Computed values

With PBE, we obtain for a ScAsTe(010) slab in Cmcm a γ_surf of 0.01 J/m2.